Simulation summary

H-covered Si(001)-2×1, band of the scissor of GeH2 bonded to two Si (one mode per cell) at the reacting site before the step H* + H* → H2(g) (with both atoms from the first of two neighbouring top atoms that aren't dimerised (SiH-H and GeH-H); each site atom also has an outer H), 2.4 nm² cell; PBEsol (remark: not checked against measurements); infrared intensity (per cell, field normal to the surface): 5.4 km/mol
α-cristobalite SiO2(101) with 4.9 single silanols per nm², band of the rock of CH2 bonded to C and Si (mixed with the rock of CH3 bonded to C; rock of CH2 bonded to two C; one mode per cell) at the reacting site after the step O-H* + Si(nPr)Cl3 → O-Si(nPr)Cl2* + HCl, 1.6 nm² cell; rev-vdW-DF2 (remark: not checked against measurements; the product may have lower forms); infrared intensity (per cell, field normal to the surface): 0.2 km/mol